Computed values

According to DFT (r2SCAN), Zn$_2$SnO$_4$ (P$_{4122}$) with substitutional Al_Zn on 3.12% of Zn sites, 7.7×10²⁰ /cm³ (neutral periodic dopants (6 O neighbours), undoped r2SCAN lattice, 2 site symmetry) (remark: not checked against measurements) has a mean Al nearest-neighbour bond length of 1.950 angstrom, a length of the shortest bond to aluminum of 1.904 angstrom, a length of the longest bond between aluminum and its nearest neighbours of 2.007 angstrom, an off-site displacement of the aluminum atom of 0.06 angstrom and an average nearest-neighbor distance of the replaced atom in the undoped crystal of 2.123 angstrom.
At the DFT (r2SCAN) level, ZnTe (space group F-43m) doped with 2.8×10²⁰ cm⁻³ Al occupying 1.56% of the Zn sublattice (neutral impurity under periodic boundary conditions, site-symmetry group -43m, cell constrained to the undoped r2SCAN+rVV10 lattice) (remark: not checked against measurements) shows a mean Al nearest-neighbour bond length of 2.643 angstrom, an off-site displacement of the aluminum atom of 0.00 angstrom and an average nearest-neighbor distance of the replaced atom in the undoped crystal of 2.633 angstrom.